Calculated properties

gas-phase reaction AlCl2(OiPr) → AlCl2(OH) + propene | ωB97M-V//PBE0-D3(BJ) (remark: not checked against measurements) | heat of reaction at 298 K (ΔH, negative if exothermic) 59.1 kJ mol⁻¹ | G(products) − G(reactants) at 298 K and 1 bar 5 kJ mol⁻¹ | G(products) − G(reactants) at 500 K and 1 bar -34 kJ mol⁻¹ | G(products) − G(reactants) at 700 K and 1 bar -74 kJ mol⁻¹
ordered Ge0.25Si0.75 (P-4m2, tetragonal), niobium-on-silicon substitution, ordered alloy, Wyckoff position 2g with 2 Si and 2 Ge neighbors at an average distance of 2.38 Å, chemical potentials of the pure elements | rev-vdW-DF2 with HSE06 band edges (remark: not checked against measurements) | formation energy with the Fermi level at midgap 2.89 eV | lowest-formation-energy charge state at midgap 1 e
gaseous PdI2, name: palladium diiodide | binary-encounter-Bethe (BEB) theory on Hartree-Fock orbitals with an ωB97M-V threshold (remark: not checked against measurements; Hartree-Fock's electronic state may differ from DFT's) | total electron-impact ionization cross section at the peak 15.2 Å² | incident electron energy at maximum ionization cross section 62 eV
amorphous TiO2 surface with an OH density of 4.1 nm⁻², reaction O-H* + TiCl4 → O-TiCl3* + HCl, 10 Pa gas pressure, 1.46 nm² cell | transition-state theory on r2SCAN+rVV10 (remark: this method missed its lab check on sticking probabilities; a higher saddle may lie on the way; one patch of a glass that a learned potential made; the adsorbed molecule has a nearly broken bond) | base-10 logarithm of the per-site net rate in s⁻¹ at 150 °C, assuming no competing reactions 4.3 | base-10 logarithm of the per-site net rate in s⁻¹ at 250 °C, assuming no competing reactions 4.2 | base-10 logarithm of the per-site net rate in s⁻¹ at 350 °C, assuming no competing reactions 4.2 | base-10 logarithm of the per-site net rate in s⁻¹ at 450 °C, assuming no competing reactions 4.2
Σ3 (112)[1-10] symmetric tilt grain boundary in diamond-cubic Si | GGA-PBEsol (remark: from thin grains and few k-points, so it can be tenths of an eV off; a lower structure may exist; the cell has a built-in field) | E_HOMO − E_VBM,bulk -0.17 eV | lowest unoccupied level relative to the bulk CBM 0.16 eV
Si28B6P4O75 glass (a borophosphosilicate with Si, B and P in the atomic proportions 14:3:2), one Xe atom, lowest-energy site in one cell, centered 2.86 Å from the nearest atom of the pristine glass, shortest contact Xe–O 3.22 Å | rev-vdW-DF2 on r2SCAN+rVV10 geometries (remark: not checked against measurements; the glass is a bond-switching model) | energy of solution from the gas phase (negative if energetically favourable) 0.05 eV
a (110) superlattice of rutile TiO2 and GeO2, 2 and 2 cation planes in turn, stress-free | HSE06 on r2SCAN+rVV10 geometries (remark: not checked against measurements) | energy above the phase-separated mixture of 0.5 rutile TiO2 and 0.5 rutile GeO2 35.9 meV per formula unit
In–N bond cleavage in In(OH)2(H2O)-NH2 (a cluster model of InN) by H3PO4 in aqueous solution, 3 additional explicit waters, etchant concentration 1 mol/L, via initial coordination of the entering group to the metal | PBE0-D3(BJ)/SMD//B3LYP-D4 (remark: this method missed its lab check; the metal has fewer neighbors than in many solids, so may react far more easily than its film; the metal may hold too few waters; ωB97M-V's barriers on metals are below measured ones) | Gibbs energy of activation at 25 °C taken as the largest increase from the reactants or any preceding minimum 59.7 kJ mol⁻¹ | log10 of the per-bond transition state theory rate in s⁻¹ at 25 °C in 1 M etchant 2.3
rearranged form of bare monoclinic HfO2(001), recoil ejection of O from the surface, single trajectory, topmost O bonded to 2 Hf atoms of the slab and given 10.43 eV of kinetic energy along the outward normal, 1.06 nm² supercell, T = 0 K | r2SCAN molecular dynamics | perpendicular kinetic energy E_⊥ of O at 68.89 fs 0.69 eV
cleavage of the AlCl(NH2)–NH2 bond in gas-phase AlCl(NH2)2 | B2GP-PLYP-D3(BJ)//ωB97X-D3(BJ) (remark: not checked against measurements) | BDE at 0 K 4.54 eV
the aqueous cleavage of the Si-O bond of Si(OH)2-O in the ring Si(OH)2O(Si(OH)2O) (a cluster model of strained SiO2) by HF, 3 further explicit waters, etchant at 1 mol/L, associative path | ωB97M-V/C-PCM//B3LYP-D4 (remark: this method missed its lab check; in ωB97M-V/SMD it lies below a neighboring minimum, so is no barrier from that side) | Gibbs free energy of TS2 (Si–O bond cleavage with H transfer) relative to the separated reactants at 25 °C -28.8 kJ mol⁻¹
neutral Ti atom interacting with a neutral Pd atom in vacuum, lowest electronic state found, head-on collision, vs. center-of-mass energy | scalar-relativistic r2SCAN (remark: not checked against measurements; r2SCAN's free Ti atom has a configuration that isn't the lowest in CCSD(T)) | distance of closest approach at 1 eV 1.658 Å | distance of closest approach at 3 eV 1.586 Å | distance of closest approach at 10 eV 1.443 Å | distance of closest approach at 30 eV 1.260 Å | distance of closest approach at 100 eV 1.022 Å | distance of closest approach at 300 eV 0.806 Å
adsorbate-free W (110) facet, surface W atom (bonded to 10 W, and to N of the adsorbate; 0.2 Å above the adsorbate-free surface's top heavy atom; one of 3 alike) beside intact adsorbed Hf(NMe2)4, coverage = 0.88/nm2 | PBEsol ΔSCF on r2SCAN+rVV10 geometries (remark: its lab check passed, but had no case like this; at best metastable, as a reacted form is lower) | W 4f7/2 BE (vs. E_F, one-point calibration to experiment) 31.28 eV | W 4f7/2 binding energy shift relative to the substrate peak -0.11 eV
ionizing collision of an electron with a free SnH2Br2 molecule producing SnH2Br + Br⁺ + 2e | r2SCAN-D4//ωB97X-D3(BJ) (remark: not checked against measurements) | thermodynamic energy threshold E_thr at 0 K 15.10 eV
clean (10-10) surface of AlN, C atom (in C2H6Al; bonded to 3 H and Al) of reacted AlMe3 (split into C2H6Al (on Al and N) and CH3 (on Al)), coverage = 1.08/nm2 | PBEsol ΔSCF on r2SCAN+rVV10 geometries (remark: its lab check passed, but had no case like this; other products may be lower) | E_B(C 1s) (adsorbate-free surface E_vac = 0, calibrated to one experimental line) 288.74 eV
gaseous SbH(NHMe)2⁺, doublet, cation of: hydridobis(methylamido)antimony | ωB97X-D3(BJ) | zero-point energy E_ZP 3.109 eV
gas-phase reaction GeCl3(NSi2H6) → GeCl3 + NSi2H6, NSi2H6: disilylamido | PBE0-D3(BJ) | d_reactant(Ge-N), leaving ligand 1.796 Å | Σ(Wiberg-Mayer bond orders) to the leaving ligand 0.88 | relaxed force constant of the dissociating bond 381 N/m | net Bader charge on the leaving group in the reactant -0.48 e | unrelaxed electronic dissociation energy 383 kJ mol⁻¹
low-density amorphous InGaZnO4 (5.24 g/cm³), O atom (bonded to 1 In, 1 Ga and 1 Zn; 2.99 Å from the defect) at interstitial H (charge -1; as a hydroxyl; nearest metals Zn at 2.4 Å, Zn at 2.4 Å, Ga at 2.6 Å, In at 2.9 Å and In at 3.5 Å) | r²SCAN (remark: such values missed their lab check; a learned potential made the glass; it may ionize in a larger cell; metals trap two of the electrons, and in HSE06 such forms are almost never as stable as charge +1) | ¹⁷O quadrupolar coupling constant C_Q 4.31 MHz | quadrupolar asymmetry parameter η_Q 0.47
sinoite (disilicon dinitride oxide), oxygen–fluorine defect pair (O_N–F_O), charge -2, atom: O with 2 Si at 1.60 to 1.76 Å, 2.4 Å from the defect | r²SCAN | ground-state q_Bader(O) -1.61 e | change in O Bader charge relative to the perfect crystal 0.03 e
low-cristobalite SiO2 (101) facet terminated by single silanols at 4.9/nm², O atom (in C3H7O2Si; bonded to C and Si) of the adsorbed product of the step O-SiMe2(NMe2)* + HCOOH → O-SiMe2(O2CH)* + HNMe2 (earlier: SiMe2(NMe2)2 binds at O-H and loses NMe2 as HNMe2), coverage = 0.61/nm2 | HSE06 ΔSCF on r2SCAN+rVV10 geometries (remark: not checked against measurements; the product may have lower forms) | O 1s binding energy minus that of O bonded to C in gaseous HCOOH 0.66 eV
Si–Si scission by HF2⁻(aq) at SiH(OH)-Si in a Si(100) cluster model (edge site, H-terminated Si10 cage), 3 added explicit waters, c(etchant) = 1 mol/L, along the associative path | ωB97M-V/SMD//B3LYP-D4 (remark: this method missed its lab check; the vibrations don't confirm a saddle) | Gibbs energy of activation at 25 °C taken as the largest increase from the reactants or any preceding minimum 51.3 kJ mol⁻¹ | log10 of the per-bond transition state theory rate in s⁻¹ at 25 °C in 1 M etchant 3.8 | dilute-limit log k at 25 °C (k = second-order Eyring rate constant per bond in M⁻¹ s⁻¹) 3.8
OH⁻-mediated cleavage of the Si-O bond of Si(CH3)3-OSi(CH3)3 in water, 3 added explicit waters, c(etchant) = 1 mol/L, along the associative path | ωB97M-V/C-PCM//B3LYP-D4 (remark: this method missed its lab check) | ΔG_RC relative to isolated reactants (T = 25 °C) 38.1 kJ mol⁻¹ | relative Gibbs energy of TS1 (Si-O formation, 25 °C, separated reactants taken as zero) 87.4 kJ mol⁻¹ | ΔG of the adduct intermediate with respect to the separate reactants at 25 °C 79.8 kJ mol⁻¹ | ΔG‡(TS2) with respect to the separated reactants for Si–O bond scission at 25 °C 91.2 kJ mol⁻¹ | ΔG_PC relative to isolated reactants (T = 25 °C) 22.7 kJ mol⁻¹
Hf0.5Zr0.5O2:Sr (Pca2₁, 6.25% cation-site substitution, 3.12% of O sites vacant for charge balance), (001) layer strained biaxially by -2%, random alloy modelled by a single Hf15Zr15Sr2O62 SQS, no domain walls, long axis as 1 and polarization direction as 3, fluorite taken as the nonpolar reference | GGA-PBEsol (remark: not checked against measurements) | piezoelectric stress coefficient e31 -0.54 C/m² | piezoelectric stress coefficient e32 -1.90 C/m² | piezoelectric stress coefficient e15 -0.03 C/m² | piezoelectric stress coefficient e24 0.66 C/m²
LaNiSb (P63/mmc), r2SCAN structure | GGA-PBEsol | Fermi velocity averaged over the Fermi surface 3.65 ×10⁵ m/s